Formula  Space group  Method  Remark  Result
orthorhombic Zn$_{2}$MgS$_{3}$  Imm2, orthorhombic  r²SCAN  signs depend on the cell's orientation  piezoelectric charge constant (d$_{15}$) -5.4 pC/N; piezoelectric charge constant (d$_{24}$) 4.9 pC/N; piezoelectric charge constant (d$_{31}$) -1.8 pC/N; piezoelectric charge constant (d$_{32}$) 2.4 pC/N; piezoelectric charge constant (d$_{33}$) -0.6 pC/N
GaMoSbO6  P42nm  r2SCAN and HSE06  signs depend on the cell's orientation  piezoelectric charge constant (d$_{15}$) 0.3 pC/N; piezoelectric charge constant (d$_{31}$) 0.0 pC/N; piezoelectric charge constant (d$_{33}$) 0.0 pC/N
tetragonal TiCu$_{4}$Te$_{4}$  I$\bar{4}$2m, tetragonal  r²SCAN  signs depend on the cell's orientation  piezoelectric charge constant (d$_{14}$) 3.6 pC/N; piezoelectric charge constant (d$_{36}$) 1.3 pC/N
Cu2BeSiTe4  I-42m  r2SCAN+rVV10 and r2SCAN  signs depend on the cell's orientation  piezoelectric charge constant (d$_{14}$) -3.8 pC/N; piezoelectric charge constant (d$_{36}$) -2.8 pC/N